DFT results

B1-MoN (Fm-3m) was studied in DFT (PBEsol), where its energy of formation equals -0.2 eV/atom. Experimentally, MoN (phase not stated) has a formation enthalpy of -70 kJ/mol.
Within DFT (PBE), CrMnV2O8 (C2/m, #12) (+1% biaxial strain in the (001) plane) is found to have a largest spin moment on one atom of 3.643 μB, an energy relative to the unstrained cell of 1.611 meV/atom and a mean in-plane stress, positive in tension of 2.120 GPa.
Within MACE-MPA-0+D3(BJ) (machine-learned potential), HgZnS2 (P6_3mc, #186) (+2.4% uniaxial strain along [11-20]) (remark: without LO-TO splitting) is found to have a top optical phonon of 324 cm-1.
Within rigid-ion Morse (force field), MgZnO2 (R-3m, #166) (-1% uniaxial strain along [11-20]) is found to have a volume of 9 Å³/atom.